Calculations on the vacancy-aluminum pair (V_O–Al_La) in hexagonal La2O3 (charge -1, spin 1/2, on the O site with 4 La at a mean 2.39 Å, about Cs symmetry, nucleus: La with 6 O at 2.38 to 2.84 Å, with the most spin, mean of 2 alike) with DD-PBE0 on HSE06 geometries yield a local spin population from Voronoi analysis of 0.168 electrons. With HSE, we obtain for the scandium-carbon pair (Sc_Hf–C_O) in monoclinic HfO2 (P21/c) (charge +2, spin 1/2, on the O site with 3 Hf at a mean 2.08 Å, about C1 symmetry, nucleus: Sc with 6 O at 2.04 to 2.24 Å and 1 C at 2.65 Å, part of the defect, 2.65 Å from the atom with the most spin) a local spin population from Voronoi analysis of 0.002 electrons and a Nd↑ − Nd↓ in the atom's PAW sphere of 0.001 electrons. Calculations on C on P's site next to Cd on In's site in zinc-blende InP (F-43m) (charge -1, spin 1/2, about C3v symmetry, nucleus: P with 4 In at 2.55 to 2.61 Å, 3.93 Å from the atom with the most spin, mean of 3 alike) with PBEsol on HSE06 geometries yield a local spin population from Voronoi analysis of 0.048 electrons. With DD-PBE0 on HSE06 geometries, we obtain for the fluorine-chlorine pair (F_i–Cl_C) in 4H-SiC (4H polytype, charge +1, spin 1/2, on the hexagonal site of C, about C1 symmetry, nucleus: Si with 4 C at 1.87 to 1.91 Å, 3.13 Å from the atom with the most spin) a local spin population from Voronoi analysis of 0.018 electrons. With HSE, we obtain for P on Si's site next to Si on Hf's site in HfSiO4 (I41/amd) (charge 0, spin 1/2, about C1 symmetry, nucleus: Si with 3 O at 1.75 to 1.78 Å, part of the defect and with the most spin) a local spin population from Voronoi analysis of 0.607 electrons, a local s-channel spin population (PAW-sphere projection) of 0.275 electrons, a p-orbital spin population in the atom's PAW sphere of 0.138 electrons and a Nd↑ − Nd↓ in the atom's PAW sphere of 0.004 electrons. Calculations on a tantalum-on-zirconium substitution in monoclinic ZrO2 (charge 0, spin 1/2, about C1 symmetry, nucleus: O with 1 Ta at 2.12 Å and 3 Zr at 2.16 to 2.27 Å, 2.12 Å from the atom with the most spin) with r2SCAN on HSE06 geometries yield a local spin population from Voronoi analysis of 0.031 electrons. Calculations on a tantalum-on-titanium substitution in rutile (TiO2) (charge 0, spin 1/2, about C2v symmetry, nucleus: Ti with 6 O at 1.93 to 2.00 Å, 3.56 Å from the atom with the most spin, mean of 2 alike) with DD-PBE0 on HSE06 geometries (remark: the defect's images may have set the spin's place) yield a local spin population from Voronoi analysis of 0.021 electrons. With r2SCAN on HSE06 geometries, we obtain for Ni on Y's site in cubic Y2O3 (Ia-3) (charge 0, spin 1/2, on the Y site with 6 O at a mean 2.28 Å, about Ci symmetry, nucleus: Y with 6 O at 2.20 to 2.35 Å, 4.0 Å from the atom with the most spin, mean of 2 alike) a local spin population from Voronoi analysis of 0.002 electrons.